Computed values

At the DFT (PBEsol) level, LaAuGa6 (P4/mmm) (biaxial ε∥ = +2%, (100) plane) (remark: without LO-TO splitting) shows a top zone-centre optical mode of 247 cm^-1.

At the DFT (PBEsol) level, Ru5RhAl6 (P4/mmm) (remark: without LO-TO splitting) shows a top zone-centre optical mode of 376 cm^-1.

According to GFN1-xTB (tight binding), C (R-3m) (uniaxial [0001] strain of +2.4%) (remark: doubtful: the k-mesh, or the interpolation on it, may be too coarse; without LO-TO splitting) has a top zone-centre optical mode of 1514 cm^-1. Experimentally, unstrained C (diamond, Fd-3m) has a highest zone-centre phonon of 1332 cm⁻¹ (single crystal, T2g, Raman).

According to r2SCAN meta-GGA, Lu2BiAsO8 (C2) (biaxial ε∥ = +2.4%, (001) plane) (remark: doubtful: the cells may differ in a second way, such as a distortion that only some of them made, so their differences needn't come from the stated change; without LO-TO splitting) has a top zone-centre optical mode of 787 cm^-1.

According to r2SCAN meta-GGA, MnCo2Al (Fm-3m) (ε_biax = +1.6% in the (001) plane, all other strains zero) (remark: without LO-TO splitting) has a top zone-centre optical mode of 341 cm^-1.

According to DFT (PBEsol), LaY3Pd4O10 (Pm) (biaxial ε∥ = +1.2%, (001) plane) (remark: without LO-TO splitting) has a top zone-centre optical mode of 593 cm^-1.

At the PET-MAD-S 1.6 (machine-learned potential) level, Pb3Sn2Se4Te (R3m) (+2.25% shear, axes [0001] and [1-100]) (remark: without LO-TO splitting) shows a top zone-centre optical mode of 164 cm^-1.

According to r2SCAN meta-GGA, BeMgCd2Te4 (P-42m) (-1.6% biaxial strain in the (001) plane) (remark: without LO-TO splitting) has a top zone-centre optical mode of 395 cm^-1.

At the r2SCAN meta-GGA level, BeMg3Se4 (I-42m) (in the unit cell of BeMg3S4) (remark: without LO-TO splitting) shows a top zone-centre optical mode of 559 cm^-1.

According to r2SCAN meta-GGA, Mg3Lu (Fm-3m) (remark: without LO-TO splitting) has a top zone-centre optical mode of 248 cm^-1.

According to PET-OMAD-S (machine-learned potential), Sn3Ge11 (R3m) (remark: without LO-TO splitting) has a top zone-centre optical mode of 271 cm^-1.

According to MACE-MPA-0 (machine-learned potential), ordered Ni2Ge0.5Si0.5 (P4/mmm) (remark: doubtful: it relaxed to a cell whose proportions differ from the given one's by over 8%; without LO-TO splitting) has a top zone-centre optical mode of 359 cm^-1.

According to r2SCAN meta-GGA, Nb2GaC (R3m) (remark: without LO-TO splitting) has a top zone-centre optical mode of 628 cm^-1.

At the PET-MAD-S 1.6 (machine-learned potential) level, NbW3Mo2C3 (P3m1) (remark: without LO-TO splitting) shows a top zone-centre optical mode of 618 cm^-1.

At the HSE06 hybrid DFT level, Ba3Sb2O8 (R-3m) (biaxial ε∥ = -2.4%, (0001) plane) (remark: without LO-TO splitting) shows a top zone-centre optical mode of 791 cm^-1.

According to r2SCAN meta-GGA, Ba2SrCaO4 (P2/m) (remark: without LO-TO splitting) has a top zone-centre optical mode of 438 cm^-1.

According to HSE06+D3(BJ), HfSnPtSe6 (R3) (biaxial ε∥ = -2.4%, (0001) plane) (remark: without LO-TO splitting) has a top zone-centre optical mode of 252 cm^-1.

At the DFT-LDA level, BiSbAs2 (R3m) (+0.5% uniaxial strain along [1-100]) (remark: without LO-TO splitting) shows a top zone-centre optical mode of 210 cm^-1.

At the DFT-LDA level, ScInN2 (R3m) (remark: without LO-TO splitting) shows a top zone-centre optical mode of 601 cm^-1.

At the DFT-LDA level, Ag2ZnGeTe4 (I-4) (remark: without LO-TO splitting) shows a top zone-centre optical mode of 213 cm^-1.

According to MACE-MPA-0 (machine-learned potential), Ag2MnSiS3Se (Cm) (remark: without LO-TO splitting) has a top zone-centre optical mode of 455 cm^-1.

At the CAM-B3LYP level, CaVZnF6 (P312) (biaxial ε∥ = +2.4%, (0001) plane) (remark: without LO-TO splitting) shows a top zone-centre optical mode of 442 cm^-1.

According to HSE06 hybrid DFT, Hg2Zn3S5 (R3m) (remark: without LO-TO splitting) has a top zone-centre optical mode of 335 cm^-1.

At the HSE06 hybrid DFT level, LaHgSbO (P4/nmm) (remark: without LO-TO splitting) shows a top zone-centre optical mode of 357 cm^-1.